DFT results

compound; space group; case; theory; remark; result
Zn3Pb4Se7; R3m, No. 160; pressure: 1 GPa; DFT (PBEsol); -; mean density of states in a window of roughly ±0.4 eV centred on E_F 0.099 states/eV per atom
Sn3Pd8; C2/m, No. 12; -; DFT (PBEsol); doubtful: the average over energy may be far from the value at the Fermi level itself, and can even change the other way; mean density of states in a window of roughly ±0.4 eV centred on E_F 0.431 states/eV per atom
Y3Pd4As4; Immm; -; HISS; -; mean density of states in a window of roughly ±0.4 eV centred on E_F 0.252 states/eV per atom
Cu2Ni2TeO6; C2/m; -; vdW-DF-cx+U; -; "mean density of states in a window of roughly ±0.4 eV centred on E_F 0.176 states/eV per atom; spin polarization near the Fermi level 21.87 %; largest atomic spin magnetic moment 1.709 Bohr magnetons"
tin ditelluride; P-6m2, No. 187; -; DFT-LDA; doubtful; mean density of states in a window of roughly ±0.4 eV centred on E_F 0.572 states/eV per atom
BiTl4Hg4Cs4Sb3; R3m, No. 160; -; DFT (PBEsol); doubtful: the cell's symmetry or starting geometry may have kept it from a lower structure; mean density of states in a window of roughly ±0.4 eV centred on E_F 0.519 states/eV per atom
Pt2Re2Se5Te3; P3m1, No. 156; -; rVV10; -; "mean density of states in a window of roughly ±0.4 eV centred on E_F 0.603 states/eV per atom; spin polarization near the Fermi level 13.08 %"
PbSnPd4YMg; C2/m, No. 12; pressure: 20 GPa; DFT-LDA; -; mean density of states in a window of roughly ±0.4 eV centred on E_F 0.392 states/eV per atom
Sn3Ta2S3Se7; P3m1, No. 156; -; r²SCAN+rVV10; -; mean density of states in a window of roughly ±0.4 eV centred on E_F 0.279 states/eV per atom
Rb2LiNiF6; Fm-3m; spins alternating (111) planes; r²SCAN-L; -; "mean density of states in a window of roughly ±0.4 eV centred on E_F 0.273 states/eV per atom; largest atomic spin magnetic moment 0.884 Bohr magnetons"
Nb2VCr2N5; P1, No. 1; atomic ordering with P1 symmetry; DFT (r2SCAN); doubtful: the cells may be in different spin or electronic states, so their differences needn't come from the stated change; "mean density of states in a window of roughly ±0.4 eV centred on E_F 0.284 states/eV per atom; spin polarization near the Fermi level 5.50 %; energy per atom referenced to the C2/m atomic arrangement 2.516 meV per atom"
InBi; P2/m; P2/m order with 42% unlike pairs; DFT (PBEsol); -; mean density of states in a window of roughly ±0.4 eV centred on E_F 0.505 states/eV per atom
PbMn16Ge; C2/m, No. 12; -; hybrid DFT (HSE06); -; mean density of states in a window of roughly ±0.4 eV centred on E_F 0.521 states/eV per atom
Pt2Ta2GeSi; Pmc21, No. 26; with the lattice vectors of Ta2Ni2GeSi; hybrid DFT (HSE06); -; mean density of states in a window of roughly ±0.4 eV centred on E_F 0.345 states/eV per atom
MoV2WSe8; Cm, No. 8; (100) biaxial strain, ε = -1.6%; r²SCAN-L; -; mean density of states in a window of roughly ±0.4 eV centred on E_F 0.413 states/eV per atom
Nb5Ba2O9; P4/mmm, No. 123; (100) plane strained biaxially by +2.25%, remaining dimensions unchanged; DFT (r2SCAN); -; "mean density of states in a window of roughly ±0.4 eV centred on E_F 0.181 states/eV per atom; energy difference ΔE with respect to the unstrained lattice 18.12 meV per atom; ⟨σ_∥⟩ (tension positive) 9.042 GPa"
Sn9Si7; P3m1, No. 156; -; OFR2; -; mean density of states in a window of roughly ±0.4 eV centred on E_F 0.158 states/eV per atom
Co7Zr4Ge6; Im-3m, No. 229; -; TPSS; -; mean density of states in a window of roughly ±0.4 eV centred on E_F 0.566 states/eV per atom
In8CoY2; P4/mmm, No. 123; with the lattice vectors of Sc2CoIn8; rVV10; -; mean density of states in a window of roughly ±0.4 eV centred on E_F 0.403 states/eV per atom
WMoTa2N2; P21/m, No. 11; -; MS-PBEl; -; mean density of states in a window of roughly ±0.4 eV centred on E_F 0.259 states/eV per atom
SnCuF6; P-31c, No. 163; -; DFT (r2SCAN); doubtful: the average over energy may be far from the value at the Fermi level itself, and can even change the other way; mean density of states in a window of roughly ±0.4 eV centred on E_F 0.328 states/eV per atom
Re4S5Se2Te; P3m1; -; r²SCAN+D3(BJ); -; mean density of states in a window of roughly ±0.4 eV centred on E_F 0.770 states/eV per atom
Bi3CuAuCo; P-3m1, No. 164; (11-20) plane strained biaxially by -2.4%, remaining dimensions unchanged; BLYP; -; mean density of states in a window of roughly ±0.4 eV centred on E_F 0.650 states/eV per atom
AlGa4Ir; I4/mcm, No. 140; (001) biaxial strain, ε = -1.2%; DFT (r2SCAN); doubtful: the average over energy may be far from the value at the Fermi level itself, and can even change the other way; mean density of states in a window of roughly ±0.4 eV centred on E_F 0.355 states/eV per atom